Simulation summary

trigonal Te, (0001) facet, 13.9 Å thick film by DFT-PBE => z_max − z_min of the slab's atomic positions 11.18 angstrom
B1 InSe, Al_In defect, 1 out of 16 by DFT-PBEsol => density of electronic states g(E) within roughly 0.4 eV on either side of the Fermi level 0.425 states/eV per atom
CaAlAs in P3m1, (11-20) surface, 7.9 Å film by DFT-PBEsol => ionisation energy 3.32 eV
Mo₃SnTe₈ in No. 6, atomically thin sheet, 1 layer thick by DFT (LDA) (remark: doubtful: it includes the strain energy of another functional's geometry) => E_form -0.05 eV atom⁻¹
HfGe₃Si₄O₁₆ in No. 1 by DFT-PBEsol => CBM effective mass 0.65 m_e
FeSi-type AuBe, (001) facet, 7.0 Å thick film by DFT-PBEsol => mean nearest-neighbour (NN) spacing 2.372 angstrom, z_max − z_min of the slab's atomic positions 5.316 angstrom, smallest interatomic separation 2.348 angstrom
AlBN₂ in No. 156, (11-20) facet, 5.7 Å thick film by DFT-r2SCAN => surface energy 0.75 J/m²
SrLaCuO₄ in No. 107 by DFT (LDA) => computed energy gap 0.00 eV